DFT results

crystal & space group & functional & K$_{0}$ [GPa] \\
\hline
RbMgCsF4 & I4mm & SevenNet-l3i5 (machine-learned potential) & 30 \\
Ni$_{4}$RhTa & #216 & HSE06 & 256 \\
ordered Ba$_{0.5}$Sr$_{0.5}$Pb$_{2}$As$_{2}$ & #10 & optB88-vdW & 29 \\
ordered Cd$_{0.25}$Zn$_{0.75}$Se$_{0.25}$Te$_{0.75}$ & #160 & Stillinger-Weber (force field) & 53 \\
Mo$_{3}$Nb$_{2}$Ti & #123 & PBEsol & 214 \\
TaHfCa$_{2}$Sb$_{4}$ & #10 & HSEsol & 68 \\
Ni$_{2}$TaSi$_{2}$ & #139 & PET-OMAD-S (machine-learned potential) & 204 \\
Al$_{2}$B$_{3}$P$_{4}$Sb & #160 & PET-OMAD-S (machine-learned potential) & 106 \\
ZnLu$_{2}$C & #194 & PET-OMat-S (machine-learned potential) & 70 \\
BiAuKRb & #11 & PET-OMAD-S (machine-learned potential) & 15 \\
Cu$_{2}$FeSr$_{3}$O$_{6}$ & #12 & PET-OMat-S (machine-learned potential) & 101 \\
PdCo$_{2}$Pt & #99 & PET-OMat-S (machine-learned potential) & 189 \\